Computed values

1. Co3Pd in P6_3/mmc: PBEsol atomic volume 12 Å^3/atom
2. Rb2OsO2F4 in C2/m: r2SCAN unit-cell parameter a 10.11 angstrom, b-axis lattice constant 6.119 angstrom, unit-cell parameter c 4.771 angstrom
3. SrCaCr2O8 in I-4m2, neutral F interstitial, 36-atom cell: r2SCAN calculated max. energy gap near E_F 1.332 eV, calculated energy gap between occupied and unoccupied states 1.332 eV
4. NbMoCr2N2 in P4mm, neutral N vacancy (next to 1 Cr, 4 Mo and 1 Nb), 24-atom cell, from the pure elements: LAK (remark: doubtful: it includes the strain energy of another functional's geometry) defect formation energy 0.8 eV
5. YSc2AlO6 in R3, Cu_i⁰ defect, supercell of 40 atoms: HSE06 maximum atomic displacement in the host lattice 0.304 angstrom
6. MgNbCo2 in P4/mmm, (110) surface, 8.6 Å film: HSE06 calculated VBM–CBM gap 0.0 eV
7. Mg3V2O8 in Cmce, Ga_Mg defect (site 2 of 2), on 1 of 6 sublattice sites: v2-sregTM M_tot per cell 1.005 Bohr magnetons, largest single-site spin moment (m_max) 0.407 Bohr magnetons
8. CdZn4Se2Te3 in Cm, (010) surface, 4.2 Å thick film: vdW-DF2 CBM depth below vacuum 3.8 eV
9. TiRuSi in Pnma: r²SCAN+SOC electronic DOS in a window of about ±0.4 eV centered on the Fermi energy 0.444 states/eV per atom
10. InGaBP3 in Cm: HSE06 shortest nearest-neighbor distance 1.972 angstrom
11. Hf3Ti3VN7 in R3m: SOGGA11 (remark: doubtful: it includes the strain energy of another functional's geometry) E_form -1.7 eV per atom
12. RhPtAl2 in Cmmm, Rh_Al⁰ defect, 32-atom host supercell, chemical potentials taken from the elemental phases: r2SCAN defect formation energy 1.5 eV
13. delafossite CuInO2 in R-3m: HSE06 calculated max. energy gap near E_F 1.685 eV, calculated energy gap between occupied and unoccupied states 1.685 eV
14. Cs3H2F in Immm: HSE06 B_0 13 GPa
15. Bi3Se3O in P6_3/m, (0001) surface, 15.1 Å thick film: HSE06 (remark: doubtful: it includes the strain energy of another functional's geometry) surface formation energy 0.1 J m⁻²
16. SrLa2 in P-3m1, (10-10) surface, 9.8 Å thick film: r²SCAN+SOC (remark: doubtful: it includes the strain energy of another functional's geometry) surface formation energy 0.6 J m⁻²
17. Ti4TaAl5 in P4/mmm, (110) surface, 7.9 Å thick film: r2SCAN vacuum work function 4.1 eV
18. Rb2CoSe2 in Ibam, Fe_Co defect, on 1 of 6 sublattice sites: PBEsol (remark: not the ground state) electronic DOS in a window of about ±0.4 eV centered on the Fermi energy 0.543 states/eV per atom, spin polarisation near the Fermi level -66.56 %, M_tot per cell 19 Bohr magnetons, largest single-site spin moment (m_max) 3.306 Bohr magnetons
19. La2Rh4NiAs3 in C222, Au_Rh defect (site 2 of 3), on 1 of 12 sublattice sites: AM05 electronic DOS in a window of about ±0.4 eV centered on the Fermi energy 0.824 states/eV per atom, spin polarisation near the Fermi level -8.90 %, M_tot per cell 1.819 Bohr magnetons, largest single-site spin moment (m_max) 0.399 Bohr magnetons
20. Zr3Ti2NbN6 in P3m1: PET-MAD-S 1.6 (machine-learned potential) C44 174.2 GPa, VRH Poisson's ratio 0.263
21. FrLuS2, film, in (11-20) orientation,, approximately 8 Å thick, indexed in the ordered unit cell, with Rb on the outermost Fr sites: HISS calculated VBM–CBM gap 3.6 eV
22. cinnabar CdTe in P3121, P substituting for Cd, 1 in 12: TM (remark: doubtful: the moment doesn't fit the electron count, so bands are partly filled on this k-mesh) M_tot per cell 0.889 Bohr magnetons, largest single-site spin moment (m_max) 0.225 Bohr magnetons
23. Co3PdNi2 in P4/mmm, (110) surface, 5.3 Å thick film: HISS spin polarisation near the Fermi level 32.65 %
24. ordered NbW2.5Mo2.5 in C2/m, Re_W defect (next to 3 Mo, 2 Nb and 3 W), Re doping level: 20%: r2SCAN unit-cell parameter a 9.527 angstrom, b-axis lattice constant 4.487 angstrom, unit-cell parameter c 9.515 angstrom, average distance from the impurity site to the 8 nearest atoms 2.739 angstrom, ΔV_atom/V_atom -0.599 %
25. SrTiO3 in R-3, (11-20) surface, 10.7 Å thick film: HSE06 calculated VBM–CBM gap 5.2 eV [measured: bulk SrTiO3 (perovskite, Pm-3m): band gap 3.3 eV]
26. Sc2PtSn in P21/m, (010) surface, 8.8 Å film: r2SCAN average nearest-neighbour interatomic distance 2.723 angstrom, vertical distance between the film's topmost and bottommost nuclei 7.170 angstrom, shortest nearest-neighbor distance 2.564 angstrom
27. NbVFe2 in P4/mmm, (110) surface, 5.9 Å thick film: PBEsol (remark: doubtful) average nearest-neighbour interatomic distance 2.438 angstrom, vertical distance between the film's topmost and bottommost nuclei 4.131 angstrom, shortest nearest-neighbor distance 2.340 angstrom
28. KPtF6 in R-3m, (11-20) surface, 11.4 Å thick film: SOGGA vacuum work function 8.0 eV
29. Cs2ZnSbH in P2_1/m: AM05 atomic volume 36 Å^3/atom
30. A15 Cr3Ge, Sn_Ge defect, on 1 of 8 sublattice sites: SCAN+rVV10 (remark: doubtful: it includes the strain energy of another functional's geometry) energy of substitution 1.9 eV
31. Pd4Ni5 in I4/mmm: MEAM (force field) frequency of the lowest Γ-point optical mode (negative values denote imaginary frequencies) 118.0 cm⁻¹
32. Ba2Sr2Ge2AsSe7 in P1, near pair: SevenNet-l3i5 (machine-learned potential) pair binding energy (negative = bound) -0.581 eV